## amorphous InGaZnO_x (In/Ga/Zn molar ratio 10/1/1), O atom (bonded to 3 In and 1 Zn; 3.69 Å from the defect) at an O vacancy holding one H (charge -1; as H on metal; the missing O was bonded to 3 In and 1 Zn; nearest metals In at 1.7 Å, In at 2.0 Å, In at 2.3 Å, In at 3.5 Å and In at 3.9 Å)
r²SCAN results
remark: such values missed their lab check; a learned potential made the glass; it may ionize in a larger cell; metals trap two of the electrons, and in HSE06 such forms are almost never as stable as charge +1
oxygen-17 quadrupolar coupling C_Q: 1.45 MHz
quadrupole asymmetry parameter η: 0.85

## Rh2Ge (No. 62), r2SCAN structure, axes b < a < c
HSE06 + Boltzmann transport with a constant relaxation time results
remark: the same calculation in r2SCAN missed its lab check on Hall coefficients for a constant mean free path
ordinary RH (B ∥ a, B → 0, 295 K): 2.03 ×10⁻¹⁰ m³/C
ordinary Hall coefficient R0 at 295 K in a weak field parallel to b (negative for electron-like carriers): 0.462 ×10⁻¹⁰ m³/C
low-field ordinary Hall coeff. (295 K, B ∥ c, n-type negative): -4.89 ×10⁻¹⁰ m³/C
orientation-averaged normal Hall coefficient at 295 K (low field, negative for n-type conduction): -0.800 ×10⁻¹⁰ m³/C

## CH3CH2CH3 adsorbate on Mo(111)
r2SCAN+rVV10//rev-vdW-DF2 results
remark: the same calculation in rev-vdW-DF2 missed its lab check
E_ads (negative if bound): -0.52 eV
formation energy (reference species: CH4(g), H2(g)): 0.99 eV

## NH2/NH3-terminated AlN(0001), with NH2 on 3/4 and NH3 on 1/4 of the topmost Al atoms, reaction N-H* + SiMe3(NMe2) → N-SiMe3* + HNMe2 (SiMe3(NMe2) = (dimethylamino)trimethylsilane), 1.00 nm² cell, gas at 10 Pa
transition-state theory on optB88-vdW//r2SCAN+rVV10 results
remark: r2SCAN+rVV10 missed its lab check on sticking probabilities; a lower path may exist; the polar slab has an unscreened field
Arrhenius activation energy of the reaction from the adsorbed state at 250 °C: 2.69 eV
decadic logarithm of the rate coefficient in s⁻¹ for reaction out of the adsorbed state at 250 °C: -15.9
log10 of the reverse rate constant in s⁻¹ at 250 °C: -8.1
log10 γ (γ = reaction probability per collision) at 250 °C: -27.0

## amorphous Ga2O3, Ga atom (neighbours O at 1.84, 1.85, 1.86 and 1.88 Å; nearest metal Ga at 3.10 Å; 4.0 Å from the defect) at an O vacancy (charge +1; the missing O was bonded to 3 Ga; nearest metals Ga at 1.7 Å, Ga at 1.9 Å, Ga at 2.0 Å, Ga at 3.1 Å and Ga at 3.4 Å)
HSE06 on r2SCAN geometries results
remark: not checked against measurements; a learned potential made the glass; this method's Ga and In couplings were 30 to 70% too small in two measured radicals; the isotropic part lacks core polarization; this form is never the stable one in HSE06
⁶⁹Ga Fermi-contact hyperfine constant: 108 MHz
principal ⁶⁹Ga hyperfine coupling constant of smallest magnitude: 105 MHz
⁶⁹Ga hyperfine coupling Ayy (intermediate-magnitude principal value): 105 MHz
principal value of A(⁶⁹Ga) with the largest magnitude: 115 MHz

## reaction HCl + SiF2(OH)(OSiH3) → SiH3(OH) + SiF2Cl(OH) in aqueous solution, undissociated molecules at 1 mol/L in pure water, no explicit solvent
DLPNO-CCSD(T)/CBS//B3LYP-D4 plus ωB97M-V/SMD solvation results
remark: checked against only a few measurements
reaction Gibbs energy ΔrG at 25 °C: 28.7 kJ/mol

## YAG (Al5Y3O12), tin dopant on an aluminum site, on the 16a site with 6 O neighbours at a mean 1.92 Å
r²SCAN results
remark: this charge state isn't settled
tin Bader net charge at a total defect charge of +1: 2.62 e
tin Bader net charge at a total defect charge of -1: 1.45 e

## M-phase (P21/c) Hf0.5Zr0.5O2 (011) film with 8 layers of metal ions and vacuum on both sides, Hf and Zr in alternate planes, at -1.5% biaxial strain, bare
HSE06 on r2SCAN+rVV10 geometries results
remark: not checked against measurements
surface energy per unit area (mean of both faces, relative to the equally strained crystal): 1.57 J/m^2
energy difference ΔE relative to the undeformed monoclinic (P21/c) bulk crystal: 467.2 meV per cation
ΔE_bulk of the parent crystal at the same strain vs. the strain-free m-phase (P21/c): 21.4 meV per cation
magnitude of the vacuum-level offset between the two faces: 0.14 eV

## wurtzite-type ZnO containing Ti at 2.08% of cation sites and charge-balancing cation vacancies at 2.08% of cation sites, stress-free, one quasi-random Zn46TiO48 cell
HSE06 results
remark: not checked against measurements
electromechanical coupling coefficient k_t²: 7.0 %

## Sr-site-substituted SrTiO3 in the perovskite structure (6 Ba per 8 f.u.), one quasi-random cell, stress-free, space group Cm, pseudocubic axes a ≤ b ≤ c
LDA results
remark: the same calculation in PBEsol on the r2SCAN+rVV10 structure missed its lab check
optical dielectric constant along the a axis: 6.40
optical dielectric constant along the b axis: 6.31
ε∞ along c: 6.31

## diamond cubic Si (Fd-3m), As on Si's site next to a vacancy of Si, charge 0, spin 1/2, about Cs symmetry, nucleus: Si with 3 Si at 2.34 Å, with the most spin
HSE06 results
remark: the isotropic part lacks core polarization
Si-29 contact hyperfine constant: -314 MHz
²⁹Si dipolar hyperfine coupling T (A∥ = a_iso + 2T): -57.2 MHz

## V_O near the orthorhombic Hf0.5Zr0.5O2(100)/amorphous SiO2 interface, 4.5 Å into the orthorhombic Hf0.5Zr0.5O2 from interface 2, at a site bonded to 1 Hf + 2 Zr
r²SCAN results
remark: one site in one model; the same calculation in HSE06 missed its lab check
CTL (+2/+1) relative to the o-Hf0.5Zr0.5O2 VBM: 2.73 eV
CTL (+1/0) relative to the o-Hf0.5Zr0.5O2 VBM: 3.28 eV
CTL (0/-2) relative to the o-Hf0.5Zr0.5O2 VBM: 4.27 eV